formula & case & theory & remark & E$_{bind}$ (defect–wall, positive when attractive) [eV] \\
\hline
La_Hf + V_O complex at the (110)-plane 180° domain wall in Pca2₁ orthorhombic Hf$_{0.5}$Zr$_{0.5}$O$_2$ & tetragonal pattern flipped across the wall, polar layers lined up, alternating cation planes stacked along c, complex in the +1 charge state occupying (0, 0, 0) and (0.25, -0.25, -0.25) of the nonpolar parent structure, 3-coordinated oxygen site, one complex every 74 Å² of wall & r2SCAN on r2SCAN+rVV10 geometries & not checked against measurements; the defect changes its form as the wall passes; a layer can be half reversed, so the wall's places are only nominal; the wall slides freely from some places; the wall is held partway through a step, so it depends on the defects' spacing; uncorrected for its images' field, which can attract the wall & 0.660 \\